Computed values

With GGA-PBE, we obtain for GaAlN$_{2}$ in Cm, no. 8 a calculated smallest direct gap of 2.635 eV.
With LDA, we obtain for InAlSb$_{2}$ in P3m1, no. 156 a calculated band gap of 0.52 eV.